GGA-PBEsol predicts that scheelite-type rubidium pertechnetate has an elastic constant C33 of 28.05 GPa, an elastic constant C44 of 11.08 GPa, a Poisson's ratio (Voigt–Reuss–Hill average) of 0.296, an isotropic aggregate V_P of 2.972 km/s, a transverse elastic wave velocity in the polycrystal of 1.599 km/s and a Debye temperature from elastic constants of 201.0 K.
GGA-PBEsol gives Ti3Cu4Ge2 (P-62m) an elastic constant C33 of 221.3 GPa, an elastic constant C44 of 101.9 GPa, a Poisson's ratio (Voigt–Reuss–Hill average) of 0.281, an isotropic aggregate V_P of 5.995 km/s, a transverse elastic wave velocity in the polycrystal of 3.306 km/s and a Debye temperature from elastic constants of 457.8 K.
HSE12s predicts that ReAlB4 (P6/mmm) has an elastic constant C33 of 540.9 GPa, an elastic constant C44 of 45.82 GPa and a Poisson's ratio (Voigt–Reuss–Hill average) of 0.303.
HSE predicts that Hf6NiGe2 (P-62m) has an elastic constant C33 of 165.1 GPa, an elastic constant C44 of 102.9 GPa, a Poisson's ratio (Voigt–Reuss–Hill average) of 0.270, an isotropic aggregate V_P of 4.401 km/s, a transverse elastic wave velocity in the polycrystal of 2.469 km/s and a Debye temperature from elastic constants of 306.1 K.
GGA-PBEsol gives MoTaNbC3 (P-3m1) an elastic constant C33 of 557.9 GPa, an elastic constant C44 of 259.4 GPa, a Poisson's ratio (Voigt–Reuss–Hill average) of 0.244, an isotropic aggregate V_P of 7.687 km/s, a transverse elastic wave velocity in the polycrystal of 4.475 km/s and a Debye temperature from elastic constants of 670.8 K.
GGA-PBEsol predicts that CsPbTlCl6 (P312) has an elastic constant C33 of 10.59 GPa, an elastic constant C44 of 5.22 GPa, a Poisson's ratio (Voigt–Reuss–Hill average) of 0.364, an isotropic aggregate V_P of 2.101 km/s, a transverse elastic wave velocity in the polycrystal of 0.970 km/s and a Debye temperature from elastic constants of 97.65 K.
HSE gives ZrCuGeSi (P4/nmm) an elastic constant C33 of 196.8 GPa, an elastic constant C44 of 107.9 GPa, a Poisson's ratio (Voigt–Reuss–Hill average) of 0.224, an isotropic aggregate V_P of 6.118 km/s, a transverse elastic wave velocity in the polycrystal of 3.648 km/s and a Debye temperature from elastic constants of 477.4 K.
GGA-PBEsol predicts that La5LuIn2N2 (I4/mmm) has an elastic constant C33 of 142.3 GPa, an elastic constant C44 of 47.73 GPa, a Poisson's ratio (Voigt–Reuss–Hill average) of 0.242, an isotropic aggregate V_P of 4.289 km/s, a transverse elastic wave velocity in the polycrystal of 2.503 km/s and a Debye temperature from elastic constants of 282.7 K.
HISS gives BaRh2Sb2 (I4/mmm) an elastic constant C33 of 77.16 GPa, an elastic constant C44 of 39.77 GPa, a Poisson's ratio (Voigt–Reuss–Hill average) of 0.268, an isotropic aggregate V_P of 3.943 km/s, a transverse elastic wave velocity in the polycrystal of 2.221 km/s and a Debye temperature from elastic constants of 253.8 K.
GGA-PBEsol predicts that NbMo2AlC2 (P63/mmc) has an elastic constant C33 of 377.7 GPa, an elastic constant C44 of 142.9 GPa, a Poisson's ratio (Voigt–Reuss–Hill average) of 0.248, an isotropic aggregate V_P of 7.569 km/s, a transverse elastic wave velocity in the polycrystal of 4.379 km/s and a Debye temperature from elastic constants of 624.4 K.
GGA-PBEsol gives K4SSe (R-3m) an elastic constant C33 of 30.85 GPa, an elastic constant C44 of 10.17 GPa, a Poisson's ratio (Voigt–Reuss–Hill average) of 0.292, an isotropic aggregate V_P of 3.847 km/s, a transverse elastic wave velocity in the polycrystal of 2.086 km/s and a Debye temperature from elastic constants of 213.0 K.
GGA-PBEsol predicts that Ag2CuSbSe4 (I-42m) has an elastic constant C33 of 75.43 GPa, an elastic constant C44 of 21.00 GPa, a Poisson's ratio (Voigt–Reuss–Hill average) of 0.393, an isotropic aggregate V_P of 3.618 km/s, a transverse elastic wave velocity in the polycrystal of 1.522 km/s and a Debye temperature from elastic constants of 175.3 K.